Q: What does LDA+U give for Ba₃Hf₂O₉Sn (space group No. 164)?
A: The calculated bandgap is 4.21 eV.

Q: What does DFT (r2SCAN) give for cotunnite HfO₂ (space group No. 62) (uniaxial strain ∥ [010]: -2%) (remark: without LO-TO splitting)?
A: The ω_max(Γ) is 712 1/cm.
In experiments on unstrained HfO2 (monoclinic, P21/c), the highest zone-centre phonon is 774 cm⁻¹ (highest Raman-active mode, Raman spectroscopy).

Q: What does hybrid DFT (HSE06) give for CaIn₄MgO₈ (space group No. 6)?
A: The directionally averaged hole effective mass (harmonic mean) is 2.615 m₀.

Q: What does hybrid DFT (HSE06) give for Al₂As₄Ba₂Ca (space group No. 12)?
A: The calculated bandgap is 0.88 eV.

Task: estimate the HLE17 result for Nb₂Se₃ (space group No. 11) (lattice parameters set to Sb₂Se₃ values).
Answer: calculated bandgap 0.00 eV

Q: What does DFT (r2SCAN) give for IrNiIn4 (space group P4/mmm) (on the lattice of IrNiSn4)?
A: The mean nearest-neighbor separation is 2.708 Å and the average distance from the In site to its 10 nearest neighbors is 2.976 Å.

Task: estimate the DFT (r2SCAN) result for F₆Na₂Zr (space group No. 162).
Answer: static dielectric constant ε_0 5.8

Task: estimate the hybrid DFT (HSE06) result for Ti4CoPd (space group Cmmm) (remark: without LO-TO splitting).
Answer: ω_max(Γ) 342 1/cm

Q: What does HSE12s give for AuH₃Sr (space group No. 160)?
A: The effective mass of electrons is 0.34 m₀.

Q: What does MACE-MPA-0 (machine-learned potential) give for BiCs₃O₉Ta₂ (space group No. 164)?
A: The volume is 16.0 A^3/atom.

Task: estimate the optPBE-vdW result for BaYCuS3 (space group Cmcm) (+3.38% shear strain between [001] and [010]).
Answer: calculated bandgap 1.29 eV

Task: estimate the mBEEF result for MoNb₂Ru (space group No. 225).
Answer: volume 15.9 A^3/atom

Task: estimate the DFT (PBEsol) result for BeCdP₄Si₂ (space group No. 82).
Answer: polarization-averaged long-wavelength refractive index 3.278

Q: What does MS2 give for RhSn₂ (space group No. 225)?
A: The D(E) averaged from about 0.2 eV below to about 0.2 eV above E_F is 0.368 states/eV per atom and the average Fermi velocity is 8.737 10⁵ m/s.

Q: What does DFT (r2SCAN) give for FeNb₂ (space group No. 140)?
A: The lowest q = 0 optical phonon frequency ν_opt (minus sign if imaginary) is 93.22 1/cm.

Task: estimate the PET-OMat-S (machine-learned potential) result for Pt₂RuSc₃ (space group No. 123).
Answer: volume 17.5 A^3/atom